{"formula": "dehydrated amorphous SiO₂ with strained, exposed Si sites and 1.4 free OH/nm²", "case": "C atom (in C4F6; bonded to 2 F and C) of reacted hexafluorobutadiene (inserted into a surface Si-O bond), 0.69 nm⁻² coverage", "xc": "HSE06 ΔSCF on r²SCAN+rVV10 geometries", "remark": "not checked against measurements; one small patch, and a learned potential made the glass; the surface is metastable, as it has a lower form; other products may be lower", "ΔEB(C 1s) relative to C coordinated by 2 F and one C in C₄F₆ gas [eV]": -0.63}